{"formula": "TaWS4", "case": "two-dimensional crystal", "xc": "DFT (PBE)", "formation energy [eV per atom]": -0.92}
{"formula": "InVN2Cl2", "sg": "Cm", "xc": "PET-MAD-S 1.6+D3(BJ) (machine-learned potential)", "formation energy [eV per atom]": -0.78}
{"formula": "GaAlPSb", "sg": "Pmm2", "xc": "DFT (PBE)", "formation energy [eV per atom]": -0.28}
{"formula": "YInSi2O7", "sg": "C2", "xc": "MACE-MPA-0 (machine-learned potential)", "formation energy [eV per atom]": -2.89}
{"formula": "MgSnGe2As4", "sg": "Cm", "xc": "DFT-LDA", "formation energy [eV per atom]": 0.10}
{"formula": "Hg2PbS2Se", "sg": "I-4m2", "xc": "DFT (PBE)", "formation energy [eV per atom]": -0.22}
{"formula": "ZrTiSe4", "sg": "P-3m1", "xc": "PET-MAD-S 1.6 (machine-learned potential)", "remark": "doubtful: it includes the strain energy of another functional's geometry", "formation energy [eV per atom]": -1.40}
{"formula": "Ge2SbGaTe5", "sg": "P3m1", "xc": "optB88-vdW", "remark": "doubtful: it includes the strain energy of another functional's geometry", "formation energy [eV per atom]": -0.13}